Calculated properties

Ni₃V₂ (Cmcm, No. 63); r²SCAN; ΔE_f: -0.2 eV per atom
MgCs₂Br₂Cl₂ (I4/mmm, No. 139); revPBE0; Hill-averaged shear modulus G_H: 7.09 GPa; E_VRH: 17.90 GPa; elastic constant C11: 26.58 GPa; elastic constant C12: 11.32 GPa; elastic constant C13: 5.81 GPa; elastic constant C33: 17.74 GPa
TiMn2Sb (Fm-3m), (110) surface, 6.4 Å film; BEEF-vdW (remark: doubtful); average DOS within approximately ±0.2 eV of the Fermi level: 0.799 states/eV per atom; spin polarisation in the vicinity of the Fermi level: -35.95 %; largest local magnetic moment (spin contribution): 2.483 μ_B
Cu₂SiSSe₂ (Cmc2₁, No. 36); HSE06; calculated minimum direct energy gap: 2.248 eV
MgLaAu2Zn2 (P-3m1), (11-20) surface, 4.5 Å film; AM05; work function φ: 3.5 eV
TlLiCl₄ (C2/m, No. 12); DSH; calculated maximum gap around the Fermi energy: 4.824 eV; calculated occupied-unoccupied gap: 4.824 eV
Ge6C (R3m), neutral C interstitial, 42-atom cell, C-rich; HSE06 (remark: doubtful: it includes the strain energy of another functional's geometry); defect formation enthalpy ΔH_f: 0.9 eV
CsVMo2O8 (P-3m1), (10-10) surface, 14.7 Å film; r²SCAN; largest local magnetic moment (spin contribution): 1.509 μ_B
In₃Sr₇O₂ (P2/m, No. 10), iron dopant on an indium site (FeIn) (next to 2 In and 10 Sr), 1 in 6; r²SCAN; lattice parameter a: 5.168 angstrom; lattice parameter b: 5.194 angstrom; lattice parameter c: 13.11 angstrom; avg. dopant–NN distance (12 neighbors): 3.683 angstrom; ΔV/V (per-atom volumes): 0.421 %
ScAuAg (P4/mmm), (110) surface, 7.4 Å film; r²SCAN; work function φ: 4.1 eV
MoTaN (P4/nmm, No. 129), chlorine dopant on a nitrogen site (ClN), 1 in 8; r2SCAN+D3(BJ)+SOC; substitution energy: 5.5 eV
y-Y₂Si₂O₇, bromine dopant on an oxygen site (BrO) (site 3 of 5), 1 in 28; DSH; calculated maximum gap around the Fermi energy: 4.236 eV; calculated occupied-unoccupied gap: 3.080 eV; cell spin magnetic moment: 1 μ_B; largest local magnetic moment (spin contribution): 0.131 μ_B